First-principles data

α-Al2O3 (R-3c), C on Al's site next to Mg on Al's site, charge 0 by DFT (r2SCAN) => Bader charge of O (one atom 0.9 Å from the defect's centre) -1.36 e, Bader charge of O (one atom 1.9 Å from the defect's centre) -1.38 e, Bader charge of O (one atom 2.0 Å from the defect's centre) -1.66 e, Bader charge of O (one atom 2.2 Å from the defect's centre) -1.66 e, Bader charge of O (one atom 2.7 Å from the defect's centre, the lower in value of 2 sorts there) -1.66 e, Bader charge of O (one atom 2.7 Å from the defect's centre, the higher in value of 2 sorts there) -1.40 e
α-cristobalite SiO₂(101) with 4.9 Q³ silanols/nm², surface O atom (bonded to H and Si, and to Hf of the adsorbate; level with the adsorbate-free surface's top heavy atom) beside the adsorbed product of the step O-Hf(NEtMe)3* + NH3 → O-Hf(NH2)(NEtMe)2* + HNEtMe (earlier: Hf(NEtMe)4 binds at O-H and loses NEtMe as HNEtMe), coverage 0.61 per nm² by r²SCAN on r²SCAN+rVV10 geometries (remark: the product may have lower forms) => Bader charge of O (ground state) -1.48 e, Bader charge of O (with the core hole, counting its charge) -0.90 e
amorphous InGaZnO₄ surface with OH at an areal density of 6.9 nm⁻², O atom (bonded to C and Al, and to Ga of the surface) of intact adsorbed AlMe2(OiPr), coverage 0.86 per nm² by r²SCAN on r²SCAN+rVV10 geometries (remark: one small patch, and a learned potential made the glass; the surface is metastable, as it has a lower form; a bond of the surface opens) => Bader charge of O (ground state) -1.33 e, Bader charge of O (with the core hole, counting its charge) -0.79 e, adsorbate's gain of Bader electrons with the core hole (which overstates the charge transfer) 0.19
amorphous HfO₂ surface with OH at an areal density of 6.7 nm⁻², surface O atom (bonded to Hf, and to Hf of the adsorbate; level with the adsorbate-free surface's top heavy atom) beside the adsorbed product of the step O-HfCl3* + H2O → O-HfCl2(OH)* + HCl (earlier: HfCl4 binds at O-H and loses Cl as HCl), coverage 0.84 per nm² by r²SCAN on r²SCAN+rVV10 geometries (remark: one small patch, and a learned potential made the glass; the product may have lower forms) => Bader charge of O (ground state) -1.20 e, Bader charge of O (with the core hole, counting its charge) -0.71 e